Sc2InN3 (space group #164), under uniaxial strain of -2% in the [0001] direction / r2SCAN+D3(BJ) (remark: doubtful) / directionally averaged hole effective mass (harmonic mean) 0.584 m_e
SrZrC2I2 (space group #8), under biaxial strain of +1.6% in the (001) plane / DFT-LDA / average DOS within approximately ±0.2 eV of the Fermi level 0.340 states/eV per atom / strain energy per atom 3.166 meV per atom / average of the two in-plane principal stresses (tension taken as positive) 1.427 GPa
Na2CaOF2 (space group P4/mmm), +1% uniaxial strain along [001], other dimensions held / PET-MAD-S 1.6+D3(BJ) (machine-learned potential) / strain energy per atom 0.842 meV per atom / tension-positive uniaxial stress 1.659 GPa
Nb4As2O (space group #187) / DFT (PBEsol) / mean atomic volume 16.4 A^3/atom
Ru2CoCu (space group #47), under biaxial strain of +1.5% in the (001) plane / DFT (PBEsol) (remark: doubtful) / maximum first-shell Co–neighbour separation r_max 2.603 Å / strain perpendicular to the (001) plane -1.552 %
CoNi6Al (space group #123), in the unit cell of TiNi6Al / DFT (PBE) / average nearest-neighbor distance ⟨dNN⟩ 2.512 Å / average distance from the Co site to its 12 nearest neighbors 2.516 Å
Al4Ga2PNAs4 (space group #21) / DFT-LDA / mean atomic volume 19.3 A^3/atom
SnC (space group #186) / DFT (PBEsol) / me* 0.08 m_e
BaSrRu2O6 (space group #44), +2% biaxial strain in (001), no Poisson relaxation / r2SCAN meta-GGA / average DOS within approximately ±0.2 eV of the Fermi level 0.228 states/eV per atom / spin polarization near EF -92.27 % / largest on-site spin moment 1.105 μ_B
ZrSbH3 (space group #63) / DFT (PBE) / calculated bandgap energy 0.00 eV
Mo2Ni (space group #225) / DFT (PBEsol) / formation energy per atom 0.71 eV/atom
Hf2ZrTiO8 (space group #82), +2.4% biaxial strain in (100), no Poisson relaxation / r2SCAN+D3(BJ) / calculated Eg^dir 3.984 eV
KBiO2 (space group #166) / DFT (PBEsol) / c33 110.7 GPa / c44 34.02 GPa / ν_VRH 0.273 / vL (polycrystal) 4.337 km/s / transverse sound velocity vt of the polycrystalline aggregate 2.425 km/s / elastic Debye temperature θD 311.4 K
ScSbSeTe2, sheet, -1% uniaxial strain along a shortest lattice vector / DFT (PBE) / strain energy per atom 0.608 meV per atom / uniaxial stress as force per unit width (positive for tension) -0.624 N/m
GaIn2As3 (space group #156) / PET-OMat-S+D3(BJ) (machine-learned potential) / mean atomic volume 26.7 A^3/atom
Cd4ZnS3Se2 (space group #160), +2.4% biaxial strain in (0001), no Poisson relaxation / Stillinger-Weber (force field) / strain energy per atom 13.45 meV per atom / average of the two in-plane principal stresses (tension taken as positive) 3.462 GPa